r²SCAN predicts that the (001) face of Pd<sub>2</sub>Si (space group P4/nmm, no. 129) (top layer Pd, then Si) has a tensile surface stress τ averaged over in-plane directions of 0.0 N/m.
r2SCAN+U gives the Mn–Si exchange defect in pyroxmangite (MnO<sub>3</sub>Si) (charge: 0) (remark: ends as another defect, in which an exchanged atom lies far from the site that it was given) a formation energy of a close antisite pair of 1.18 eV.